Computed values

Within DFT-HSE06, a freestanding sheet of WSeTe (remark: doubtful) is found to have an IP of 5.66 eV.
A freestanding sheet of GaS (bilayer, one layer rotated by 180°, S directly above S) was studied in PBE+D3(BJ), where its IP equals 6.09 eV.
Within PBE+D3(BJ), a freestanding sheet of AsSbSe2Te (180°-twisted bilayer, Se-on-As stacking) (remark: doubtful) is found to have an IP of 5.26 eV.
A sheet of CdCl2 (two layers, parallel, Cl over Cl) was studied in DFT (LDA), where its IP equals 8.00 eV.
A freestanding sheet of WS2 was studied in PBE+D3(BJ), where its IP equals 5.65 eV.
A sheet of SnSe2 (two layers, parallel, Se over Sn) was studied in HSE06@PBE, where its IP equals 6.37 eV.
Within DFT-HSE06, a freestanding sheet of PbSe (2L, θ = 0°, Pb-over-hollow registry) (remark: doubtful) is found to have an IP of 6.28 eV.
A freestanding sheet of PtSSe (bilayer, 0° twist, S atop S) was studied in PBE+D3(BJ) (remark: doubtful), where its IP equals 4.62 eV.
A freestanding sheet of GaSe (bilayer, parallel stacking, Se over Ga) was studied in LAK, where its IP equals 5.78 eV.
A freestanding sheet of InGaSSe (bilayer, parallel stacking, Se over In) was studied in DFT-r2SCAN (remark: doubtful), where its IP equals 6.46 eV.
Within optB86b-vdW, a sheet of WSTe (two layers, turned 180°, S over a hollow) (remark: doubtful) is found to have an IP of 3.37 eV.
Within PBE+D3(BJ), a freestanding sheet of HfS2 (180°-twisted bilayer, S-on-Hf stacking) is found to have an IP of 6.33 eV.